Calculated properties

compound; system; theory; remark; result
amorphous In-Zn oxide (In:Zn = 1:5); "Zn atom (with a share of the trapped electrons; neighbours O at 1.94, 1.95 and 2.07 Å; nearest metal Zn at 2.42 Å; 4.34 Å from the defect) at interstitial H (charge -1; as a hydroxyl; nearest metals Zn at 2.4 Å, Zn at 2.4 Å, In at 2.6 Å, Zn at 2.7 Å and In at 2.9 Å)"; r²SCAN ΔSCF; "not checked against measurements; a learned potential made the glass; it may ionize in a larger cell; metals trap two of the electrons, and in HSE06 such forms are almost never as stable as charge +1; without the cell's charged background, about 0.2 eV higher per unit of positive charge"; Zn 2p core-level binding energy shift relative to the Zn average in the defect-free film 0.03 eV
β-Ga2O3; zinc at the gallium position adjacent to the lithium interstitial, charge 0, on the Ga site with 6 O at 1.94 to 2.07 Å, atom: Zn with 6 O at 1.91 to 2.29 Å and 1 Li at 2.25 Å, part of the defect; PBEsol ΔSCF on r²SCAN geometries; such values missed their lab check, which had only other elements; Zn 2p BE shift referenced to the zinc-on-gallium defect with charge -1 0.79 eV
amorphous In-Ga-Zn oxide (In:Ga:Zn = 1:3:6); "Zn atom (neighbours O at 1.92, 1.96, 2.05 and 2.13 Å; nearest metal Zn at 2.59 Å; 3.98 Å from the defect) at interstitial H (charge +1; as a hydroxyl; nearest metals Zn at 2.3 Å, Zn at 2.4 Å, Ga at 2.5 Å, Zn at 2.6 Å and Ga at 2.7 Å)"; LAK ΔSCF on r²SCAN geometries; "not checked against measurements; a learned potential made the glass; without the cell's charged background, about 0.2 eV higher per unit of positive charge"; Zn 2p core-level binding energy shift relative to the Zn average in the defect-free film 0.42 eV
underdense amorphous InGaZnO4 of density 5.53 g/cm³; "Zn atom (neighbours O at 1.89, 2.00 and 2.00 Å; H at 1.66 Å; nearest metal Zn at 2.79 Å; 1.66 Å from the defect) at two interstitial H from a split H2 (charge 0; as one H on metal and a hydroxyl; the metals nearest to either H are Zn at 1.7 Å, Zn at 1.7 Å, Zn at 2.3 Å, Ga at 2.4 Å and Ga at 2.6 Å)"; r²SCAN ΔSCF; "not checked against measurements; a learned potential made the glass"; Zn 2p core-level binding energy shift relative to the Zn average in the defect-free film -0.07 eV
amorphous In-Ga-Zn-O (In:Ga:Zn = 5:1:3); "nearest metal to an H on metal at an O vacancy holding one H (charge -1; with two electrons trapped on metals)"; LAK ΔSCF on r²SCAN geometries; "not checked against measurements; a learned potential made the glass; without the cell's charged background, about 0.2 eV higher per unit of positive charge; most sites may ionize in a larger cell; most sites are probably less stable than at charge +1"; "average Zn 2p BE shift for the 7 sites with 3 O and 1 H nearest neighbors (vs. the Zn mean in the defect-free film) -0.07 eV; average Zn 2p BE shift for the 3 sites with 4 O and 1 H nearest neighbors (vs. the Zn mean in the defect-free film) -0.39 eV"
amorphous In-Ga-Zn-O (In:Ga:Zn = 5:1:6); "Zn atom (neighbours O at 1.84, 1.87 and 1.93 Å; nearest metal Zn at 3.01 Å; 2.29 Å from the defect) at an O vacancy (charge +2; the missing O was bonded to 4 Zn; nearest metals Zn at 2.0 Å, Zn at 2.1 Å, Zn at 2.1 Å, Zn at 2.3 Å and Ga at 3.3 Å)"; LAK ΔSCF on r²SCAN geometries; "not checked against measurements; a learned potential made the glass; without the cell's charged background, about 0.2 eV higher per unit of positive charge"; Zn 2p core-level binding energy shift relative to the Zn average in the defect-free film 0.98 eV
amorphous In-Zn oxide (In:Zn = 1:2); "Zn atom (neighbours O at 1.88, 1.91, 2.02 and 2.41 Å; nearest metal Zn at 2.77 Å; 2.28 Å from the defect) at an O vacancy (charge +2; the missing O was bonded to 2 In and 2 Zn; nearest metals Zn at 2.3 Å, Zn at 2.3 Å, In at 2.7 Å, In at 3.0 Å and Zn at 3.0 Å)"; HSE06 ΔSCF on r²SCAN geometries; "not checked against measurements; a learned potential made the glass; without the cell's charged background, about 0.2 eV higher per unit of positive charge"; Zn 2p core-level binding energy shift relative to the Zn average in the defect-free film 0.66 eV
amorphous In-Zn oxide (In:Zn = 1:3); "Zn atom (neighbours O at 2.02, 2.04, 2.10, 2.11 and 2.13 Å; nearest metal Zn at 2.82 Å), defect-free, quenched sample 5"; LAK ΔSCF on r²SCAN geometries; "not checked against measurements; a learned potential made the glass"; Zn 2p core-level binding energy shift relative to the Zn average in the defect-free film 0.04 eV
amorphous oxide of Ga and Zn in the atomic ratio 1:1; "Zn atom (neighbours O at 1.96, 2.00 and 2.02 Å; H at 1.65 Å; nearest metal Zn at 2.93 Å; 1.65 Å from the defect) at interstitial H (charge -1; as H on metal; nearest metals Zn at 1.7 Å, Zn at 1.7 Å, Zn at 3.2 Å, Ga at 3.3 Å and Ga at 3.3 Å)"; HSE06 ΔSCF on r²SCAN geometries; "not checked against measurements; a learned potential made the glass; usually not the lowest form at this charge; without the cell's charged background, about 0.2 eV higher per unit of positive charge"; Zn 2p core-level binding energy shift relative to the Zn average in the defect-free film 0.08 eV
amorphous In-Ga-Zn-O (In:Ga:Zn = 3:1:1); "Zn atom (neighbours O at 1.89, 1.96 and 2.05 Å; H at 1.61 Å; nearest metal In at 2.93 Å; 1.61 Å from the defect) at interstitial H (charge -1; as H on metal; nearest metals Zn at 1.6 Å, In at 1.9 Å, In at 3.0 Å, In at 3.4 Å and In at 3.5 Å)"; r²SCAN ΔSCF; "not checked against measurements; a learned potential made the glass; usually not the lowest form at this charge; without the cell's charged background, about 0.2 eV higher per unit of positive charge"; Zn 2p core-level binding energy shift relative to the Zn average in the defect-free film 0.07 eV
amorphous Al2O3/amorphous InGaZn4O7 heterostructure; "Zn atom (bonded to 4 O at 1.89 to 2.21 Å; 2.1 Å from the defect's centre; 0.3 Å into the amorphous InGaZn4O7 from the interface) at an O vacancy (charge +2; 0.1 Å into the amorphous Al2O3 from the interface) in a stack"; HSE06 ΔSCF; "atoms' shifts narrowly missed their lab check; one small model of the interface; includes a wider rearrangement of the stack"; EB − ⟨EB⟩ for Zn 2p (average taken inside the amorphous InGaZn4O7 without the defect) 1.60 eV
amorphous In-Ga-Zn oxide (In:Ga:Zn = 3:2:1); "Zn atom (neighbours O at 2.01, 2.02, 2.04, 2.15 and 2.22 Å; nearest metal Ga at 2.96 Å; 3.84 Å from the defect) at an O vacancy (charge +2; the missing O was bonded to 1 In and 2 Ga; nearest metals Ga at 1.7 Å, In at 2.3 Å, Ga at 2.9 Å, Ga at 3.0 Å and In at 3.5 Å)"; LAK ΔSCF on r²SCAN geometries; "not checked against measurements; a learned potential made the glass; without the cell's charged background, about 0.2 eV higher per unit of positive charge"; Zn 2p core-level binding energy shift relative to the Zn average in the defect-free film 0.18 eV
amorphous oxide of Ga and Zn in the atomic ratio 5:1; "Zn atom (neighbours O at 1.91, 1.93, 2.00 and 2.03 Å; nearest metal Ga at 2.84 Å; 2.54 Å from the defect) at an O vacancy (charge +2; the missing O was bonded to 3 Ga and 1 Zn; nearest metals Ga at 1.9 Å, Ga at 2.3 Å, Zn at 2.5 Å, Ga at 2.8 Å and Ga at 3.0 Å)"; HSE06 ΔSCF on r²SCAN geometries; "not checked against measurements; a learned potential made the glass; includes a lasting rearrangement of the glass; without the cell's charged background, about 0.2 eV higher per unit of positive charge"; Zn 2p core-level binding energy shift relative to the Zn average in the defect-free film -0.16 eV